Simulation summary

Within GGA-PBE, Ga5AlAs6 (Cm) is found to have an orientationally averaged effective hole mass (harmonic average) of 0.076 mₑ.

C5 Hf2 Nb1 Ta2 (R-3m) (+1% biaxial strain in the (0001) plane) was studied in GGA-PBEsol, where its mean atomic volume equals 12 A^3/atom.